Simulation summary

| Compound | Symmetry | Case | Functional | Remark | Result | expt. |
|---|---|---|---|---|---|---|
| GeSn₅N₈ | F4̄3m | - | PBEsol | - | VRH shear modulus G 107.4 GPa; VRH-averaged elastic modulus E 269.3 GPa; c11 284.2 GPa; c12 131.2 GPa; c44 134.8 GPa | - |
| MoW₂S₉ | Cmmm | 4 GPa | PBE | - | volume 26.8 Å^3/atom | - |
| SrGaSiH | P3m1 | - | PBE | without LO-TO splitting | ω_max(Γ) 1075 1/cm | - |
| SnCdSTe | R3m | - | LDA | - | E_form -0.42 eV per atom | - |
| Ca₂Mg₄AsBi₃ | Cm | uniaxially strained by +1.2% along [001] | MACE-MPA-0 (machine-learned potential) | - | total energy per atom referenced to zero strain 0.669 meV atom⁻¹; σ_uniaxial (tensile > 0) 0.620 GPa | - |
| MoNi₂Sn | Fm3̄m | ε_biax = +0.5% in the (001) plane | MACE-MPA-0 (machine-learned potential) | - | total energy per atom referenced to zero strain -0.193 meV atom⁻¹; mean biaxial stress (tension positive) -0.396 GPa | - |
| In₂GaAlN₄ | Pmm2 | - | PET-MAD-S 1.6 (machine-learned potential) | - | volume 12.5 Å^3/atom | - |
| CoPt | Pm3̄m | - | RPBE | - | net magnetic moment μ 1.17 Bohr magnetons per atom | CoPt (tetragonal, P4/mmm): saturation moment per atom = 1.18 μB (low temperature) |